Computed values

Formula & Symmetry & Functional & Result \\
\hline
monoclinic Y₆Pd₂O & P2₁/c, no. 14 & r²SCAN & closest Y–O contact distance 2.44 Å; closest Y–Pd contact distance 2.82 Å \\
tetragonal Ti₂VPt₉ & P4/mmm, no. 123 & r²SCAN & closest Ti–Pt contact distance 2.74 Å; nearest-neighbour Pt–Pt distance 2.76 Å; closest V–Pt contact distance 2.77 Å \\
orthorhombic Y₆MgIn₅ & Cmmm, no. 65 & r²SCAN & closest Y–In contact distance 3.18 Å; closest Y–Mg contact distance 3.27 Å \\
Rh2FeIn & P4/mmm & r²SCAN & closest Rh–Fe contact distance 2.61 Å; closest Rh–In contact distance 2.77 Å \\
Y4PtAl3 & Pmm2 & r²SCAN & nearest-neighbour Al–Al distance 2.69 Å; closest Pt–Al contact distance 2.71 Å; closest Y–Al contact distance 3.02 Å; closest Y–Pt contact distance 3.02 Å \\
orthorhombic Cu₂GaSbS₄ & Pmn2₁, no. 31 & r²SCAN & closest Ga–S contact distance 2.26 Å; closest Cu–S contact distance 2.30 Å; closest Sb–S contact distance 2.59 Å \\
hexagonal Y₁₀CoAl₃ & P6₃/mmc, no. 194 & r²SCAN & closest Y–Co contact distance 2.73 Å; closest Y–Al contact distance 3.05 Å \\
tetragonal La₂Ni₄AsP₃ & P4̄m2, no. 115 & r²SCAN & closest Ni–As contact distance 2.34 Å; closest Ni–P contact distance 2.34 Å; closest La–Ni contact distance 3.07 Å \\
rhombohedral CaMgAg₄Al₂ & R3̄m, no. 166 & r²SCAN & closest Mg–Ag contact distance 2.63 Å; closest Ag–Al contact distance 2.72 Å; closest Ca–Ag contact distance 3.07 Å \\
Ni2GeSe3 & P-3m1 & r2SCAN+rVV10 & closest Ni–Se contact distance 2.33 Å; closest Ni–Ge contact distance 2.56 Å \\
monoclinic Ti₄Ir₂Zn₃ & C2/m, no. 12 & r²SCAN & nearest-neighbour Zn–Zn distance 2.48 Å; closest Ti–Ir contact distance 2.55 Å; closest Ti–Zn contact distance 2.67 Å \\
rhombohedral BaPd₂Al & R3̄m, no. 166 & r²SCAN & closest Pd–Al contact distance 2.59 Å; closest Ba–Pd contact distance 3.38 Å \\
orthorhombic PuMoB₄ & Pbam, no. 55 & r²SCAN & nearest-neighbour B–B distance 1.77 Å; closest Mo–B contact distance 2.37 Å; closest Pu–B contact distance 2.71 Å \\
cubic Na₆O(SeO₄)₂ & Fm3̄m, no. 225 & r²SCAN & closest Se–O contact distance 1.65 Å; closest Na–O contact distance 2.34 Å \\
orthorhombic Sc₂PtGa₃ & Fmmm, no. 69 & r²SCAN & nearest-neighbour Ga–Ga distance 2.49 Å; closest Pt–Ga contact distance 2.49 Å; closest Sc–Ga contact distance 2.95 Å; closest Sc–Pt contact distance 2.96 Å \\
tetragonal NaNd(SeO₄)₂ & I4̄m2, no. 119 & r²SCAN & closest Se–O contact distance 1.64 Å; closest Nd–O contact distance 2.41 Å; closest Na–O contact distance 2.42 Å \\